## ordered RbTe0.75Se0.25 (Pm, No. 6), -3% biaxial strain in the (001) plane
rMS-RPBEl results
electron effective mass: 1.00 m_e